First-principles data

## Ga3As2Bi (space group I-4m2), (100) surface, 6.3 Å film
DFT-LDA results
remark: doubtful: it includes the strain energy of another functional's geometry
surface energy σ: 0.7 J m-2

## ordered AlP$_{0.8}$As$_{0.2}$ (space group R3m, No. 160), P-site Ge ($\mathrm{Ge_{P}}$) (site 1 of 4), substituted fraction x = 1/12
MACE-MPA-0 (machine-learned potential) results
energy of substitution: 1.9 eV

## O2 Ti1 (space group P6$_2$22, No. 180)
SevenNet-0 (machine-learned potential) results
heat of formation: -3.0 eV atom⁻¹
expt.: O2 Ti1 (rutile, P42/mnm): formation enthalpy = -218 kcal/mol (298 K)

## Al5As4Sb (space group I-4), Si substituting for Sb, 1 in 4
SevenNet-0 (machine-learned potential) results
energy of substitution: 0.6 eV

## Ga1 In1 S1 Se1 (space group R3m, No. 160), 2D slab, layer count 4
optB86b-vdW results
remark: doubtful
electron affinity χ: 4.3 eV

## Br3 Zr1 (space group P6$_3$/mcm, No. 193), Br-site I ($\mathrm{I_{Br}}$), 16.7% I-doped
TPSS results
remark: doubtful
density of states within about 0.4 eV of the Fermi energy: 0.315 states/eV per atom

## (10$\bar{1}$0)-oriented 2H-AlP surface, d$_{slab}$ = 10.0 Å
DFT (PBEsol) results
surface energy σ: 0.9 J m-2

## (010)-oriented Ti1 W1 surface (space group Cmmm, No. 65), d$_{slab}$ = 6.8 Å
DFT (PBEsol) results
surface energy σ: 2.7 J m-2

## Hf1 S1 Te3 W1, neutral W monovacancy ($\mathrm{V_{W}}$) in a sheet, 36-atom supercell, elemental reference states
DFT (PBEsol) results
defect formation energy: 2.1 eV

## InAlSe3 (space group Cc)
HSE06 hybrid DFT results
computed band-gap energy: 2.1 eV

## N3 Na1 Si2 (space group Cm, No. 8), neutral Na monovacancy ($\mathrm{V_{Na}}$), 36-atom supercell, elemental reference states
r2SCAN meta-GGA results
defect formation energy: 3.3 eV

## (110)-oriented Ag1 In2 Sn1 surface (space group P4/mmm, No. 123), d$_{slab}$ = 4.7 Å
DFT (PBE) results
density of states within about 0.2 eV of the Fermi energy: 0.598 states/eV per atom